## AgCuAl2 (Pmmm), (110) surface, 10.2 Å film
DFT-PBEsol results
density of states N(E) averaged over approximately E$_{F}$ ± 0.2 eV: 0.374 states/eV per atom

## MoZrSe$_{2}$Te$_{2}$ (Cm), 2D form, 1-layer
rev-vdW-DF2 results
work function φ: 5.0 eV

## LaB2C2 (C2/m), neutral B interstitial, 30-atom cell
DFT-PBE results
largest atomic shift in the host crystal: 0.122 angstrom

## ordered TiSTe$_{0.25}$Se$_{0.75}$ (P3m1), 2D form, 3-layer slab
RPBE results
work function φ: 5.3 eV

## Ag2PdO2 (C2/m), Li substituting for Pd, 1 in 7
DFT-PBE results
substitutional energy: -2.1 eV

## Ga2AlSb3 (I-4m2), (100) surface, 8.8 Å film
DFT-PBE results
surface energy: 0.5 J/m²

## PtGe$_{2}$ (Pnnm), (010) surface, 6.2 Å thick
DFT-r2SCAN results
remark: doubtful: it includes the strain energy of another functional's geometry
surface energy: 1.2 J/m²

## CdPbSeTe (R3m), (11$\bar{2}$0) surface, 4.2 Å thick
DFT-PBEsol results
ionization potential (IP): 4.9 eV

## CuPt-ordered In2AsSb (R3m), Sn substituting for In (next to 3 As and 1 Sb), 1 in 14
DFT-PBEsol results
substitutional energy: 0.6 eV

## BiPbAu$_{4}$ (F$\bar{4}$3m), neutral native Pb interstitial, 24-site supercell, all Δμ = 0 relative to the elemental phases
DFT-PBE results
E$_{f}$: 2.3 eV

## Fe$_{2}$SbAsS$_{2}$ (P$\bar{1}$)
DFT-PBEsol results
E$_{form}$: -0.5 eV per atom

## ordered GaTe$_{0.25}$Se$_{0.75}$ (Cm), 2D form, 1-layer
DFT (LDA) results
remark: doubtful
electron affinity (EA): 4.3 eV

## CoCuAl2 (Cmmm)
EAM (force field) results
remark: without LO-TO splitting
highest Γ-point phonon frequency: 328 1/cm

## Cr$_{2}$WP$_{3}$ (P$\bar{6}$m2), (11$\bar{2}$0) surface, 7.8 Å thick
DFT-PBEsol results
remark: doubtful
work function φ: 4.7 eV

## hexagonal Y$_{2}$O$_{2}$S (P$\bar{3}$m1), (11$\bar{2}$0) surface, 5.6 Å thick
DFT (LDA) results
ionization potential (IP): 4.4 eV

## Ti$_{2}$HfC$_{3}$ (P$\bar{3}$m1)
BLYP results
density of states N(E) averaged over approximately E$_{F}$ ± 0.4 eV: 0.159 states/eV per atom